Relaxed structures from a DFT study of Ba on Hf's site next to Si on Hf's site in HfO2 (P21/c)

They can include metastable forms and reference structures, such as a clean host or a free molecule. Learned potentials proposed many of the starting structures, and made any amorphous part.

A periodic cell (BaHf46O96Si, charge -2), relaxed in HSE06:
144
Lattice="-4.2463 10.3485 -5.2284 4.2463 10.3485 5.2284 11.134 -5.1742 -5.2284" pbc="T T T"
Hf 7.785 7.547 -8.912
O 6.213 6.402 -7.954
O 6.709 3.905 -7.731
O 6.714 9.002 -7.685
O 8.552 1.697 -7.061
O 3.415 6.852 -7.074
O 8.527 6.878 -7.029
Hf 5.114 2.815 -6.77
Hf 5.148 7.908 -6.758
Hf 0.017 8.042 -6.764
Hf 7.365 0.204 -6.327
Hf 2.196 5.405 -6.309
Hf 7.359 5.365 -6.312
Hf 7.412 10.539 -6.311
Si 2.423 10.178 -6.194
O 9.091 4.319 -6.091
O 9.052 -0.916 -6.036
O 3.879 4.275 -6.018
O 3.885 9.386 -6.019
O 9.086 9.439 -6.009
O -1.173 9.503 -6.019
O 5.798 1.301 -5.417
O 10.901 1.315 -5.373
O 5.764 6.446 -5.355
O 10.931 11.682 -5.358
O 10.892 -3.846 -5.346
O 10.891 6.491 -5.329
O 0.642 6.599 -5.331
O 0.469 11.768 -5.252
O 1.298 9.174 -5.202
O 6.168 3.805 -5.142
O 6.198 8.928 -5.11
O 5.968 11.441 -5.122
O 6.321 14.271 -4.968
O 2.915 11.127 -4.653
O 2.974 6.102 -4.466
O 8.102 0.852 -4.442
O 8.075 6.046 -4.422
O -2.206 11.186 -4.392
O 8.249 11.311 -4.45
Hf -0.438 10.193 -4.169
Hf 9.786 15.315 -4.161
Hf 9.823 -0.24 -4.15
Hf 4.654 4.944 -4.135
Hf 9.754 4.86 -4.114
Hf 4.704 10.107 -4.11
Hf 9.84 10.133 -4.135
Hf 1.758 12.674 -3.781
Hf 6.773 2.27 -3.746
Hf 12.01 2.372 -3.689
Hf 6.911 7.528 -3.696
Hf 11.986 7.503 -3.692
Hf 1.789 7.556 -3.699
Hf 6.925 12.72 -3.694
Hf 12.045 12.727 -3.714
O 8.451 3.444 -3.629
O -1.603 8.611 -3.459
O 3.527 13.731 -3.539
O 8.646 -1.717 -3.397
O 3.36 3.599 -3.369
O 3.481 8.64 -3.391
O 8.611 8.659 -3.416
O -1.637 13.808 -3.398
O 8.628 13.842 -3.388
O 4.92 1.504 -3.061
O 10.619 1.085 -2.781
O 0.218 6.418 -2.746
O 5.309 6.439 -2.74
O 10.382 6.43 -2.71
O 0.193 11.593 -2.696
O 5.294 11.613 -2.703
O 10.492 11.603 -2.739
O 5.335 16.847 -2.721
O 11.011 3.953 -2.611
O 0.697 9.094 -2.561
O 0.621 3.912 -2.482
O 5.82 3.917 -2.492
O 5.785 9.11 -2.498
O 10.934 9.078 -2.487
O 0.694 14.248 -2.521
O 5.761 14.286 -2.452
O 5.871 -1.103 -2.363
O 6.984 1.148 -1.897
O 2.527 12.006 -1.913
O 2.454 1.744 -1.797
O 12.814 1.696 -1.821
O 12.748 6.829 -1.846
O 2.519 6.87 -1.84
O 7.558 7.024 -1.768
O 7.638 12.063 -1.818
O 2.514 17.296 -1.772
Hf -0.877 7.968 -1.559
Hf 4.21 13.146 -1.561
Hf -0.929 2.765 -1.54
Hf 4.257 2.755 -1.537
Hf 4.229 7.975 -1.52
Hf 9.338 7.994 -1.508
Hf -0.869 13.129 -1.522
Ba 8.978 2.522 -1.364
Hf 1.328 0.228 -1.081
Hf 11.507 5.318 -1.1
Hf 1.348 5.371 -1.08
Hf 6.438 5.429 -1.066
Hf 1.314 10.551 -1.091
Hf 6.424 10.583 -1.087
Hf 1.342 15.75 -1.112
O 3.058 4.283 -0.778
O 13.285 4.285 -0.796
O 8.211 4.679 -0.794
O 3.036 9.461 -0.801
O 8.166 9.528 -0.807
O 3.055 14.663 -0.844
O 4.857 6.539 -0.095
O 10.028 6.555 -0.089
O 4.831 11.715 -0.128
O 0.245 3.828 0.125
O 5.411 3.87 0.103
O 0.242 8.987 0.054
O 5.356 9.037 0.116
O 10.474 9.042 0.147
O 0.267 14.178 0.104
O 5.335 14.231 0.136
O 0.231 19.368 0.112
O 2.1 6.055 0.781
O 12.361 6.103 0.769
O 2.078 11.235 0.761
O 7.087 11.207 0.784
O 2.07 16.376 0.795
O 7.134 6.07 0.911
Hf 3.8 4.95 1.076
Hf 8.907 5.015 1.089
Hf 3.781 10.14 1.081
Hf 8.872 10.196 1.082
Hf 3.769 15.298 1.097
Hf 11.175 7.564 1.515
Hf 5.994 12.754 1.542
Hf 6.008 7.578 1.557
O 2.636 8.628 1.809
O 7.773 8.657 1.828
O 2.582 13.795 1.799
O 4.461 6.429 2.504
O 4.417 11.602 2.494
O 4.932 9.113 2.742
Hf 3.352 7.982 3.705

A periodic cell (BaHf46O96Si, charge -2), relaxed in DD-r2SCAN (22% exact exchange):
144
Lattice="-4.2408 10.328 -5.2028 4.2408 10.328 5.2028 11.0645 -5.164 -5.2028" pbc="T T T"
Hf 7.726 7.532 -8.868
O 6.16 6.386 -7.908
O 6.666 3.899 -7.697
O 6.669 8.987 -7.653
O 8.481 1.713 -7.009
O 3.369 6.86 -7.018
O 8.456 6.883 -6.975
Hf 5.078 2.805 -6.738
Hf 5.111 7.891 -6.723
Hf 0 8.019 -6.728
Hf 7.315 0.2 -6.296
Hf 7.309 5.35 -6.279
Hf 2.171 5.39 -6.277
Hf 7.357 10.514 -6.278
Si 2.397 10.149 -6.166
O 9.05 4.332 -6.078
O 9.011 -0.895 -6.023
O 3.863 4.285 -6.004
O 3.864 9.384 -6.003
O 9.046 9.44 -5.996
O -1.168 9.502 -6.006
O 5.754 1.299 -5.386
O 10.825 -3.837 -5.313
O 10.832 1.313 -5.339
O 5.721 6.439 -5.321
O 10.82 6.478 -5.293
O 0.62 6.584 -5.297
O 10.861 11.659 -5.326
O 1.286 9.151 -5.18
O 0.447 11.747 -5.218
O 6.136 3.796 -5.12
O 6.169 8.914 -5.089
O 5.923 11.423 -5.095
O 6.285 14.241 -4.947
O 2.885 11.095 -4.616
O 8.043 0.832 -4.406
O 8.013 6.013 -4.379
O 2.939 6.072 -4.428
O -2.216 11.14 -4.351
O 8.188 11.266 -4.405
Hf 9.77 -0.236 -4.126
Hf 4.627 4.937 -4.114
Hf 9.703 4.854 -4.09
Hf 4.674 10.09 -4.088
Hf 9.789 10.114 -4.114
Hf -0.444 10.172 -4.144
Hf 9.733 15.288 -4.138
Hf 1.743 12.65 -3.76
Hf 6.733 2.265 -3.73
Hf 11.941 2.368 -3.665
Hf 1.772 7.542 -3.68
Hf 6.87 7.518 -3.676
Hf 11.922 7.491 -3.671
Hf 6.882 12.697 -3.674
Hf 11.98 12.704 -3.697
O 8.422 3.414 -3.633
O -1.583 8.57 -3.459
O 3.52 13.686 -3.541
O 8.61 -1.729 -3.394
O 3.35 3.579 -3.365
O 3.471 8.603 -3.39
O 8.58 8.619 -3.415
O -1.619 13.759 -3.397
O 8.594 13.795 -3.387
O 4.882 1.496 -3.043
O 10.554 1.083 -2.757
O 0.209 6.402 -2.725
O 5.275 6.42 -2.719
O 10.323 6.415 -2.689
O 0.185 11.565 -2.675
O 5.26 11.585 -2.683
O 10.433 11.578 -2.721
O 5.3 16.806 -2.699
O 10.957 3.947 -2.594
O 0.623 3.906 -2.473
O 5.803 3.904 -2.483
O 0.696 9.077 -2.548
O 5.76 9.093 -2.49
O 10.885 9.06 -2.479
O 0.696 14.219 -2.513
O 5.848 -1.107 -2.359
O 5.739 14.256 -2.444
O 6.922 1.147 -1.874
O 2.504 11.999 -1.887
O 12.737 1.71 -1.792
O 2.429 1.759 -1.769
O 12.675 6.834 -1.818
O 2.495 6.873 -1.813
O 7.586 12.058 -1.789
O 7.503 7.036 -1.738
O 2.487 17.279 -1.745
Hf 4.193 13.116 -1.551
Hf 4.239 2.745 -1.526
Hf -0.921 2.757 -1.53
Hf -0.872 7.948 -1.546
Hf 4.211 7.955 -1.511
Hf 9.295 7.973 -1.498
Hf -0.863 13.098 -1.512
Ba 8.908 2.516 -1.344
Hf 1.323 0.223 -1.075
Hf 11.45 5.305 -1.09
Hf 1.342 5.356 -1.073
Hf 6.41 5.415 -1.062
Hf 1.307 10.526 -1.082
Hf 6.394 10.558 -1.08
Hf 1.335 15.712 -1.106
O 3.058 14.653 -0.857
O 3.061 4.292 -0.788
O 13.235 4.295 -0.806
O 8.197 4.703 -0.811
O 3.037 9.458 -0.812
O 8.144 9.528 -0.82
O 4.836 6.525 -0.089
O 9.98 6.548 -0.077
O 4.807 11.693 -0.121
O 0.257 3.818 0.121
O 5.399 3.857 0.097
O 0.252 8.967 0.055
O 5.341 9.013 0.111
O 10.435 9.024 0.141
O 0.28 14.145 0.099
O 5.321 14.198 0.132
O 0.241 19.327 0.107
O 2.085 6.024 0.796
O 12.296 6.075 0.787
O 2.063 11.193 0.775
O 7.045 11.161 0.8
O 2.053 16.322 0.809
O 7.091 6.028 0.928
Hf 3.792 4.941 1.073
Hf 8.874 5.008 1.087
Hf 3.773 10.121 1.078
Hf 8.838 10.175 1.077
Hf 3.762 15.27 1.093
Hf 5.988 7.563 1.548
Hf 11.126 7.555 1.512
Hf 5.974 12.729 1.537
O 2.644 8.593 1.787
O 7.76 8.614 1.802
O 2.594 13.75 1.775
O 4.446 6.414 2.498
O 4.403 11.575 2.489
O 4.928 9.095 2.723
Hf 3.352 7.963 3.688

A periodic cell (BaHf46O96Si, charge -2), relaxed in r2SCAN:
144
Lattice="-4.2421 10.3633 -5.2226 4.2421 10.3633 5.2226 11.0983 -5.1817 -5.2226" pbc="T T T"
Hf 7.757 7.555 -8.904
O 6.183 6.409 -7.94
O 6.697 3.914 -7.725
O 6.701 9.019 -7.68
O 8.514 1.719 -7.033
O 3.388 6.886 -7.042
O 8.489 6.907 -7
Hf 5.101 2.821 -6.761
Hf 0.009 8.05 -6.752
Hf 5.136 7.922 -6.746
Hf 7.34 0.205 -6.322
Hf 2.184 5.414 -6.302
Hf 7.335 5.374 -6.305
Hf 7.386 10.554 -6.303
Si 2.412 10.186 -6.192
O 9.077 4.344 -6.103
O 9.039 -0.897 -6.048
O 3.88 4.303 -6.032
O 3.887 9.417 -6.026
O -1.164 9.535 -6.031
O 9.076 9.473 -6.022
O 5.772 1.305 -5.408
O 10.863 1.319 -5.361
O 10.855 -3.849 -5.335
O 5.738 6.46 -5.344
O 10.849 6.5 -5.317
O 0.625 6.608 -5.319
O 10.89 11.699 -5.348
O 1.298 9.178 -5.198
O 0.456 11.784 -5.243
O 6.16 3.809 -5.138
O 6.196 8.942 -5.105
O 5.946 11.46 -5.116
O 6.312 14.288 -4.964
O 2.902 11.136 -4.631
O 8.07 0.836 -4.421
O 8.041 6.033 -4.395
O 2.953 6.091 -4.44
O -2.212 11.18 -4.365
O 8.217 11.304 -4.418
Hf -0.436 10.202 -4.159
Hf 9.765 15.336 -4.153
Hf 9.8 -0.242 -4.14
Hf 4.646 4.949 -4.128
Hf 9.733 4.865 -4.105
Hf 4.696 10.121 -4.1
Hf 9.82 10.143 -4.127
Hf 1.753 12.69 -3.776
Hf 6.753 2.267 -3.746
Hf 11.973 2.372 -3.683
Hf 6.892 7.537 -3.691
Hf 11.953 7.511 -3.687
Hf 1.78 7.564 -3.695
Hf 6.904 12.737 -3.689
Hf 12.012 12.743 -3.713
O 8.447 3.426 -3.648
O 3.532 13.734 -3.555
O -1.583 8.6 -3.475
O 8.632 -1.734 -3.408
O 3.363 3.586 -3.385
O 3.484 8.633 -3.405
O 8.604 8.648 -3.43
O -1.619 13.806 -3.413
O 8.62 13.841 -3.403
O 4.896 1.497 -3.052
O 10.58 1.088 -2.77
O 0.21 6.423 -2.737
O 5.289 6.442 -2.732
O 10.347 6.435 -2.701
O 0.185 11.605 -2.69
O 5.272 11.626 -2.696
O 10.458 11.617 -2.732
O 5.313 16.864 -2.712
O 10.99 3.959 -2.602
O 0.706 9.109 -2.556
O 0.632 3.92 -2.48
O 5.824 3.918 -2.491
O 5.781 9.125 -2.496
O 10.918 9.091 -2.486
O 0.704 14.269 -2.521
O 5.759 14.306 -2.451
O 5.863 -1.107 -2.369
O 6.949 1.155 -1.885
O 2.512 12.043 -1.89
O 12.77 1.718 -1.796
O 2.439 1.765 -1.774
O 2.504 6.898 -1.817
O 12.708 6.857 -1.821
O 7.608 12.102 -1.792
O 7.525 7.059 -1.743
O 2.496 17.338 -1.75
Hf -0.869 7.979 -1.552
Hf 4.207 13.167 -1.554
Hf -0.92 2.771 -1.534
Hf 4.255 2.757 -1.531
Hf 4.225 7.987 -1.515
Hf 9.32 8.006 -1.501
Hf -0.859 13.148 -1.516
Ba 8.935 2.529 -1.348
Hf 1.326 0.229 -1.081
Hf 11.476 5.327 -1.097
Hf 1.346 5.379 -1.078
Hf 6.424 5.436 -1.067
Hf 1.311 10.567 -1.089
Hf 6.409 10.6 -1.085
Hf 1.338 15.771 -1.112
O 3.063 14.703 -0.861
O 3.068 4.306 -0.796
O 13.266 4.311 -0.811
O 8.215 4.72 -0.813
O 3.044 9.492 -0.818
O 8.162 9.562 -0.825
O 4.843 6.548 -0.091
O 10 6.571 -0.08
O 4.813 11.735 -0.123
O 0.26 3.831 0.124
O 5.415 3.868 0.098
O 0.256 8.998 0.057
O 5.356 9.044 0.113
O 10.461 9.055 0.144
O 0.284 14.192 0.102
O 5.335 14.246 0.134
O 0.245 19.393 0.109
O 2.09 6.043 0.802
O 12.325 6.095 0.794
O 2.067 11.23 0.781
O 7.059 11.198 0.806
O 2.058 16.378 0.814
O 7.106 6.048 0.935
Hf 3.8 4.953 1.077
Hf 8.893 5.022 1.093
Hf 3.781 10.151 1.084
Hf 8.856 10.205 1.085
Hf 3.769 15.317 1.099
Hf 11.148 7.575 1.516
Hf 5.982 12.768 1.54
Hf 5.995 7.584 1.552
O 2.646 8.622 1.791
O 7.77 8.644 1.807
O 2.596 13.795 1.779
O 4.446 6.435 2.505
O 4.405 11.614 2.497
O 4.938 9.127 2.735
Hf 3.356 7.995 3.704
